Formula & Symmetry & Theory & DOS at EF with SOC [per eV per atom] \\
\hline
Hf3NiAl3Ge2 & P-62m & r²SCAN & 0.43 \\
tetragonal Sr₂Ni₄BiSb₃ & P4̄m2 & r²SCAN & 0.58 \\
orthorhombic Y₃PdPt₂In₂Sn & Amm2 & r²SCAN & 0.44 \\
orthorhombic Zr₃AuS & Cmcm & r²SCAN & 0.85 \\
orthorhombic Pd₂Au₅In & Pbam & r²SCAN & 0.26 \\
TiTa2Mo & Immm & r²SCAN & 1.00 \\
rhombohedral BaPtAgIn & R3m & r²SCAN & 0.51 \\
trigonal BaNbTeO₆ & P3̄1c & r²SCAN & 0.24 \\